First-principles data

Within ωB97M-V/C-PCM//B3LYP-D4, the aqueous PO(OH)2-OSi(OH)3 + HF2⁻ reaction (P–O cleavage, cluster model of phosphosilicate glass) (3 additional explicit water molecules, 1 M etchant, associative mechanism) (remark: this method missed its lab check) is found to have a ΔG_RC relative to isolated reactants (T = 25 °C) of -25.7 kJ/mol, a G_rel of the P–F bond-forming, H-transfer transition state TS1 (25 °C, zero at separated reactants) of 76.1 kJ/mol, a Gibbs free energy change for forming the intermediate adduct from the separated reactants at 25 °C of 57.7 kJ/mol, a relative Gibbs energy of TS2 at 25 °C (P-O cleavage and 3 H transfers, separated reactants set to zero) of 77.3 kJ/mol and a G(product complex) − G(separated reactants) at 25 °C of -10.7 kJ/mol.
aqueous-phase Si–O bond scission by H3PO4 + H3O⁺ in the SiO2 model cluster Si(OH)2F-OSiH3 (associative route in 1 M pre-associated etchant with 3 extra explicit solvent waters) was studied in r2SCAN-D4/SMD//B3LYP-D4 (remark: this method missed its lab check), where its ΔG_RC relative to isolated reactants (T = 25 °C) equals 16.5 kJ/mol, its Gibbs free energy of the first transition state (Si-O bond formation) relative to the separated reactants at 25 °C equals 39.6 kJ/mol, its Gibbs free energy at 25 °C of adduct intermediate Int1 referenced to the infinitely separated reactants equals 18.6 kJ/mol, its relative free energy at 25 °C of the adduct formed as the second intermediate, with the sum of the isolated reactants set to zero equals 56.4 kJ/mol and its G(product complex) − G(separated reactants) at 25 °C equals 22.7 kJ/mol.
H2SO4-assisted hydrolysis of the Si–N bond in the silicon nitride cluster model Si(OH)3-NHSiH3 in aqueous solution (associative route in 1 M pre-associated etchant with 3 extra explicit solvent waters) was studied in PBE0-D3(BJ)/SMD//B3LYP-D4 (remark: this method missed its lab check), where its ΔG_RC relative to isolated reactants (T = 25 °C) equals 12.1 kJ/mol, its Gibbs free energy change for forming the intermediate adduct from the separated reactants at 25 °C equals 6.7 kJ/mol, its ΔG(TS2, Si–N cleavage + H transfer) vs. separated reactants at 25 °C equals 27.2 kJ/mol and its G(product complex) − G(separated reactants) at 25 °C equals -37.4 kJ/mol.
the aqueous cleavage of the Si-C bond of Si(OH)3-CH2SiH3 (a cluster model of SiC or SiCO) by OH⁻ (1 further explicit water, etchant at 1 mol/L, associative path) was studied in ωB97M-V/SMD//B3LYP-D4 (remark: this method missed its lab check; with so few waters the separated reactants lie too high, so the etchant seems too reactive), where its ΔG_RC relative to isolated reactants (T = 25 °C) equals -23.0 kJ/mol, its G_rel of the Si–O bond-forming, H-transfer transition state TS1 (25 °C, zero at separated reactants) equals 28.1 kJ/mol, its Gibbs free energy change for forming the intermediate adduct from the separated reactants at 25 °C equals 1.8 kJ/mol, its G(TS2) − ΣG(isolated reactants) for Si–C bond breaking with H transfer at 25 °C equals 65.1 kJ/mol and its G(product complex) − G(separated reactants) at 25 °C equals -102.4 kJ/mol.
Sn-O bond breaking by OH⁻(aq) in SnO2 modeled as a Sn(OH)3-OSn(OH)3 cluster (reactants plus 2 explicit H2O, etchant conc. 1 M, hydrolysis route) was studied in LC-ωPBE-D3(BJ)/SMD//B3LYP-D4 (remark: this method missed its lab check; includes the metal's uptake of water; the metal may hold too few waters; forms with a further bridge, which can be much lower, were left out), where its ΔG_RC relative to isolated reactants (T = 25 °C) equals -131.2 kJ/mol, its Gibbs energy of activation Δ‡G from separated reactants (tin–oxygen bond cleavage, T = 25 °C) equals -83.4 kJ/mol and its G(product complex) − G(separated reactants) at 25 °C equals -95.7 kJ/mol.
Within LC-ωPBE-D3(BJ)/SMD//B3LYP-D4, the aqueous cleavage of the Si-H bond of SiH(SiH3)2-H (a cluster model of silicon) by HF with H3O⁺ (direct mechanism with no adduct intermediate, 3 additional explicit waters, preformed etchant complex at 1 mol/L) (remark: this method missed its lab check) is found to have a ΔG_RC relative to isolated reactants (T = 25 °C) of 29.3 kJ/mol, a free energy change at 25 °C from the separate reactants to the transition state for Si-F bond making, Si-H bond breaking and 3 H transfers of 104.8 kJ/mol and a G(product complex) − G(separated reactants) at 25 °C of -20.3 kJ/mol.
Within ωB97M-V/C-PCM//B3LYP-D4, oxidative attack by peroxyacetic acid on the Ge–H bond of GeF3-H in aqueous medium (3 additional explicit water molecules, 1 M etchant, stepwise oxidation) (remark: this method missed its lab check) is found to have a ΔG_RC relative to isolated reactants (T = 25 °C) of 53.6 kJ/mol, a Gibbs free energy at 25 °C of adduct intermediate Int1 referenced to the infinitely separated reactants of 10.6 kJ/mol, a ΔG‡(TS2) with respect to the separated reactants for Ge–O bond formation at 25 °C of 29.1 kJ/mol, a relative free energy at 25 °C of the adduct formed as the second intermediate, with the sum of the isolated reactants set to zero of 19.8 kJ/mol and a G(product complex) − G(separated reactants) at 25 °C of -387.2 kJ/mol.
the aqueous Ge–Si oxidation reaction between H2O2 and the GeH(OH)2–SiH3 molecular cluster model of SiGe (3 additional explicit water molecules, 1 M etchant, stepwise oxidation) was studied in PBE0-D3(BJ)/SMD//B3LYP-D4 (remark: this method missed its lab check), where its ΔG_RC relative to isolated reactants (T = 25 °C) equals 15.4 kJ/mol, its Gibbs free energy of the first intermediate (bond intact) relative to the separated reactants at 25 °C equals 73.0 kJ/mol, its ΔG(TS2, Ge–Si cleavage + H transfer) vs. separated reactants at 25 °C equals 85.0 kJ/mol, its Gibbs free energy of the second intermediate (bond cleaved, nothing in its place) relative to the separated reactants at 25 °C equals 42.6 kJ/mol, its Gibbs energy of the third intermediate relative to the separated reactants (with the bond broken and nothing in its place, 25 °C) equals 51.7 kJ/mol and its Gibbs energy of the fourth transition state relative to the separated reactants (Si-O breaks and 3 H transfers, 25 °C) equals 68.9 kJ/mol.